Calculated properties

When Ga$_2$S$_3$ in #167 is calculated with MACE-MPA-0 (machine-learned potential), the lowest zone-centre optic mode frequency (negative when imaginary) is 57.25 cm⁻¹.
When TaO$_2$F in #123 (-3.6% uniaxial strain along [001]) is calculated with PET-MAD-S 1.6 (machine-learned potential), the lowest zone-centre optic mode frequency (negative when imaginary) is -132.8 cm⁻¹.
We ran SevenNet-l3i5 (machine-learned potential) on HfSiC2 in P3m1 and found that its lowest zone-centre optic mode frequency (negative when imaginary) is 31.97 cm⁻¹.
We ran PET-MAD-S 1.6+D3(BJ) (machine-learned potential) on Cd$_3$HgZn$_2$Se$_6$ in #156 and found that its lowest zone-centre optic mode frequency (negative when imaginary) is 19.29 cm⁻¹.
When KLaZrTiO$_6$ in #10 is calculated with PBE+U, the lowest zone-centre optic mode frequency (negative when imaginary) is -184.2 cm⁻¹.
We ran GGA-PBE on Ti$_2$CdPb in #47 (-1.5% biaxial strain in the (001) plane) and found that its lowest zone-centre optic mode frequency (negative when imaginary) is 71.37 cm⁻¹.
When B2 NiAl (+2% uniaxial strain along [111], other dimensions held) is calculated with PET-OMAD-S (machine-learned potential), the lowest zone-centre optic mode frequency (negative when imaginary) is 268.3 cm⁻¹.
When NaVO$_2$S in #123 is calculated with GGA-PBEsol, the lowest zone-centre optic mode frequency (negative when imaginary) is -428.7 cm⁻¹.
We ran LDA on HfO2 in P42/nmc (+3% uniaxial strain along [100]) and found that its lowest zone-centre optic mode frequency (negative when imaginary) is -64.92 cm⁻¹.
When PbCdSSe in #160 is calculated with GGA-PBE, the lowest zone-centre optic mode frequency (negative when imaginary) is 59.43 cm⁻¹.
We ran LDA on an atomically thin sheet of H$_2$FeO$_2$ (-1% biaxial strain in its plane) and found that its lowest zone-centre optic mode frequency (negative when imaginary) is 252.8 cm⁻¹.
We ran PET-OMAD-S (machine-learned potential) on CdHgSe$_2$ in #156 (+2.4% uniaxial strain along [1-100], other dimensions held) and found that its lowest zone-centre optic mode frequency (negative when imaginary) is 25.94 cm⁻¹.
When HfGeSiSe6 in P2 is calculated with MACE-MPA-0 (machine-learned potential), the lowest zone-centre optic mode frequency (negative when imaginary) is -47.32 cm⁻¹.
We ran MACE-MPA-0 (machine-learned potential) on TiWCu$_2$ in #123 and found that its lowest zone-centre optic mode frequency (negative when imaginary) is 108.6 cm⁻¹.
We ran GGA-PBEsol on Pb$_2$TiSnO$_6$ in #38 and found that its lowest zone-centre optic mode frequency (negative when imaginary) is -52.43 cm⁻¹ and its one-third of the trace of the high-frequency dielectric tensor is 6.573.
When Pd$_3$Bi$_2$CuSn$_2$ in #25 is calculated with MACE-MPA-0 (machine-learned potential), the lowest zone-centre optic mode frequency (negative when imaginary) is 20.70 cm⁻¹.
When Pb$_4$C$_3$Ge in #115 is calculated with PBE+D3(BJ), the lowest zone-centre optic mode frequency (negative when imaginary) is 28.70 cm⁻¹.
When PbCdSeTe in #160 (+1.6% uniaxial strain along [0001]) is calculated with PET-OMat-S (machine-learned potential), the lowest zone-centre optic mode frequency (negative when imaginary) is 43.23 cm⁻¹.
We ran PET-OMat-S (machine-learned potential) on AgAu$_2$ in #71 (-1.5% biaxial strain in the (001) plane) and found that its lowest zone-centre optic mode frequency (negative when imaginary) is 64.33 cm⁻¹.
When CoPtPdNi in Pm is calculated with PET-OMat-S (machine-learned potential), the lowest zone-centre optic mode frequency (negative when imaginary) is 79.92 cm⁻¹.
We ran SevenNet-l3i5 (machine-learned potential) on ZnSn4S5 in I4/mmm and found that its lowest zone-centre optic mode frequency (negative when imaginary) is -124.0 cm⁻¹.
When NaSb in P4/mmm (on the lattice of NaBi) is calculated with SevenNet-l3i5 (machine-learned potential), the lowest zone-centre optic mode frequency (negative when imaginary) is 70.26 cm⁻¹.
When TiSn$_3$S$_8$ in #166 (on the lattice of HfSn3S8) is calculated with MACE-MPA-0 (machine-learned potential), the lowest zone-centre optic mode frequency (negative when imaginary) is 48.48 cm⁻¹.
We ran GGA-PBEsol on InGaN$_2$ in #156 (+1.2% uniaxial strain along [0001]) and found that its lowest zone-centre optic mode frequency (negative when imaginary) is 105.7 cm⁻¹.
When YMnS$_3$ in #221 is calculated with PET-OMat-S (machine-learned potential), the lowest zone-centre optic mode frequency (negative when imaginary) is -167.1 cm⁻¹.
We ran vdW-DF-cx on InB$_3$Sb$_4$ in #215 and found that its lowest zone-centre optic mode frequency (negative when imaginary) is 70.94 cm⁻¹.
When tetrataenite (NiFe) (+3.6% shear strain between [110] and [001]) is calculated with CHGNet 0.3.0 (machine-learned potential), the lowest zone-centre optic mode frequency (negative when imaginary) is 128.9 cm⁻¹.
When Ca$_2$AuAs in #225 (-1.5% biaxial strain in the (110) plane) is calculated with GGA-PBEsol, the lowest zone-centre optic mode frequency (negative when imaginary) is 61.11 cm⁻¹.
We ran LDA on KCuH$_3$ in #221 (on the lattice of KCrH3) and found that its lowest zone-centre optic mode frequency (negative when imaginary) is 160.9 cm⁻¹.
We ran optB88-vdW on SiSn in #186 and found that its lowest zone-centre optic mode frequency (negative when imaginary) is 38.80 cm⁻¹.
We ran MACE-MPA-0 (machine-learned potential) on Sn$_4$PbGe$_3$ in #6 and found that its lowest zone-centre optic mode frequency (negative when imaginary) is 25.97 cm⁻¹.
When W$_2$MoGeSi$_5$ in #8 is calculated with SevenNet-l3i5 (machine-learned potential), the lowest zone-centre optic mode frequency (negative when imaginary) is 93.30 cm⁻¹.